Computed values

An O atom (bonded to 4 Zn; 2.79 Å from the defect) at interstitial H (charge -1; as H on metal; nearest metals Zn at 1.7 Å, Zn at 1.9 Å, Zn at 2.3 Å, Zn at 2.6 Å and Zn at 3.1 Å) in amorphous indium zinc oxide with an atomic In:Zn ratio of 1:5 was studied in r2SCAN (remark: such values missed their lab check; a learned potential made the glass; usually not the lowest form at this charge), where its ¹⁷O quadrupole coupling C_Q (eQV_zz/h) equals 2.68 MHz and its quadrupolar asymmetry parameter η_Q equals 0.20. Within ωB97M-V/SMD//B3LYP-D4 with no outer waters, [ScF2(H2O)4]⁺(aq) (octahedral, singlet) is found to have a lowest Sc–F Wiberg bond index of 0.67, a largest WBI among the Sc–F bonds of 0.68, a Sc–O_w Wiberg bond index (min) of 0.28 and a maximum scandium–water bond order (Wiberg) of 0.34. Within B2GP-PLYP-D3(BJ)//ωB97X-D3(BJ), the RuCl + CO dissociation channel of the isolated RuCl(CO) molecule (remark: not checked against measurements; a ground state's spin is unsure) is found to have a ΔE_diss(0 K) of 1.95 eV. A C atom (in C2H3O2; bonded to 2 O and C) of reacted acetic acid (split into C2H3O2 (on Si) and H (on O)) on dried amorphous SiO2, with strained, exposed Si and 1.4 free OH per nm² (coverage 0.69 per nm²) was studied in r2SCAN on r2SCAN+rVV10 geometries (remark: one small patch, and a learned potential made the glass; the surface is metastable, as it has a lower form; other products may be lower; less sure, as electrons probably drifted into a level that the hole pulls down), where its C Bader charge (core-hole state, incl. hole charge) equals 0.46 e and its number of electrons gained by the adsorbate on core-hole formation from Bader analysis, which overestimates the charge transfer equals 0.13. Within HSE06 on r2SCAN+rVV10 geometries, a freestanding anatase-phase (I41/amd) TiO2 nanosheet with (112) faces and 6 cation layers (with 1 × (O added as a peroxide) on each face per 29 Å² cell) (remark: not checked against measurements) is found to have a surface energy γ (mean of both faces, relative to the crystal and free O2 at 0 K) of 1.2 J/m2, a ΔE per O added as peroxide (from bare film + O2, ΔE < 0 favourable) of 0.564 eV, an absolute vacuum-level difference between the two surfaces of 0.01 eV and an ionisation potential shift relative to the clean slab (measured from the bulk valence band maximum, averaged over the two faces) of 0.11 eV. Within PBE0-D3(BJ)/SMD//B3LYP-D4, hydrolytic Si–O cleavage facilitated by aqueous H2PO4⁻ in a Si(OH)3-OSi(OH)3 cluster representing SiO2 (3 further explicit waters, etchant at 1 mol/L, an alternative to the lowest path found, associative path) (remark: this method missed its lab check) is found to have a largest free energy barrier at 25 °C measured from the reactants or any preceding minimum of 71.3 kJ/mol. An O atom (neighbours Ga at 1.82 Å (which has 4 O), Ga at 1.84 Å (4 O), Zn at 2.12 Å (4 O); 2.24 Å from the defect) at an O vacancy (charge +2; the missing O was bonded to 1 Ga and 3 Zn; nearest metals Zn at 1.9 Å, Zn at 2.4 Å, Ga at 2.8 Å, Zn at 3.0 Å and Zn at 3.1 Å) in amorphous oxide with a metal composition of In:Ga:Zn = 1:3:6 was studied in r2SCAN (remark: not checked against measurements; a learned potential made the glass; without the cell's charged background, about 0.2 eV higher per unit of positive charge; with the core hole its sign may differ), where its initial-state O 1s binding energy relative to the average for oxygen in the defect-free film equals 0.42 eV and its initial-state O 1s core-level binding energy shift relative to the same atom in the defect-free structure equals 0.60 eV. Within ωB97M-V/SMD//B3LYP-D4, aqueous-phase Si–Cl scission of SiCl(OH)2-Cl by the OH⁻ ion (3 further explicit waters, etchant at 1 mol/L, direct path with no adduct) (remark: this method missed its lab check; the change with temperature is unreliable) is found to have a largest free energy barrier at 80 °C measured from the reactants or any preceding minimum of 47.2 kJ/mol and a log₁₀(k_TST/s⁻¹) per bond (80 °C, [etchant] = 1 M) of 5.9.